ZrPd₅Sb [P4/mmm, no. 123] / r²SCAN / CIELAB lightness L*: 83 / color coordinate a*: -1 / colour coordinate b*: 5 / CIELAB chroma C*: 5
Li₃CdGa [P2₁/m, no. 11] / r²SCAN / CIELAB lightness L*: 76 / color coordinate a*: 2 / colour coordinate b*: 3 / CIELAB chroma C*: 4
Sc₂Ti₂Ge₂C [I4/mmm, no. 139] / r²SCAN / CIELAB lightness L*: 74 / color coordinate a*: 0.00 / colour coordinate b*: 0.00 / CIELAB chroma C*: 0.00
YZnGe [P-6m2] / r²SCAN / CIELAB lightness L*: 75 / color coordinate a*: 0.00 / colour coordinate b*: 6 / CIELAB chroma C*: 6
MnCo5Ga2 [I4/mmm] / r²SCAN / CIELAB lightness L*: 79 / color coordinate a*: 0.00 / colour coordinate b*: 7 / CIELAB chroma C*: 7
body-centered cubic La / r²SCAN / CIELAB lightness L*: 86 / color coordinate a*: 3 / colour coordinate b*: -5 / CIELAB chroma C*: 5
La₃Ir₂Cu₂Ge₄ [Immm, no. 71] / r²SCAN / CIELAB lightness L*: 73 / color coordinate a*: 0.00 / colour coordinate b*: 4 / CIELAB chroma C*: 4
LaAg2In2 [I4/mmm] / r²SCAN / CIELAB lightness L*: 76 / color coordinate a*: 6 / colour coordinate b*: -1 / CIELAB chroma C*: 6
Y₃RuPt₂InSn₂ [Amm2, no. 38] / r²SCAN / CIELAB lightness L*: 75 / color coordinate a*: -2 / colour coordinate b*: 0.00 / CIELAB chroma C*: 2
Mg₂Cu₂Ga [Immm, no. 71] / r²SCAN / CIELAB lightness L*: 81 / color coordinate a*: 13 / colour coordinate b*: 0.00 / CIELAB chroma C*: 13
YZnGa [P63/mmc] / r²SCAN / CIELAB lightness L*: 73 / color coordinate a*: 8 / colour coordinate b*: 8 / CIELAB chroma C*: 11
Ce₂YNi₂Si₂ [R3̄m, no. 166] / r²SCAN / CIELAB lightness L*: 79 / color coordinate a*: 0.00 / colour coordinate b*: 6 / CIELAB chroma C*: 6